DFT results

* NiAl(110) (clean surface), surface Al atom (bonded to 6 Ni and 2 Al, and to N of the adsorbate; 0.2 Å above the adsorbate-free surface's top heavy atom) beside intact adsorbed HNMe2, adsorbate coverage of 1.08 per nm²: r2SCAN ΔSCF on r2SCAN+rVV10 geometries (remark: its lab check passed, but had no case like this) core-level Al 2p3/2 binding-energy shift (relative to the substrate's own line) 0.30 eV, initial-state part of the Al 2p3/2 shift (relative to the substrate's own line) 0.42 eV, final-state (screening) part of the Al 2p3/2 shift (relative to the substrate's own line) -0.12 eV
* clean α-Al2O3(0001) surface, surface Al atom (bonded to 5 O; 1.1 Å below the adsorbate-free surface's top heavy atom; one of 2 alike) beside reacted NF3 (split into NO (with O from the slab, with no bond to the surface) and 3 × F (on Al)), adsorbate coverage of 0.73 per nm²: r2SCAN ΔSCF on r2SCAN+rVV10 geometries (remark: its lab check passed, but had no case like this; other products may be lower) core-level Al 2p3/2 binding-energy shift (relative to the substrate's own line) 0.10 eV, initial-state part of the Al 2p3/2 shift (relative to the substrate's own line) -0.04 eV, final-state (screening) part of the Al 2p3/2 shift (relative to the substrate's own line) 0.14 eV
* RuAl(110) (clean surface), surface Al atom (bonded to 6 Ru and 4 Al, and to W of the adsorbate; 0.1 Å below the adsorbate-free surface's top heavy atom) beside reacted W(CO)6 (split into C4O4W (on Al and Ru) and 2 × CO (on Ru)), adsorbate coverage of 1.00 per nm²: PBEsol ΔSCF on r2SCAN+rVV10 geometries (remark: its lab check passed, but had no case like this; other products may be lower) core-level Al 2p3/2 binding-energy shift (relative to the substrate's own line) 0.21 eV
* AlN(10-10) (clean surface), surface Al atom (bonded to 3 N, and to F of the adsorbate; 0.1 Å above the adsorbate-free surface's top heavy atom; one of 2 alike) beside reacted NF3 (split into N (on N) and 3 × F (on Al)), adsorbate coverage of 1.08 per nm²: HSE06 ΔSCF on r2SCAN+rVV10 geometries (remark: its lab check passed, but had no case like this; other products may be lower) core-level Al 2p3/2 binding-energy shift (relative to the substrate's own line) 0.68 eV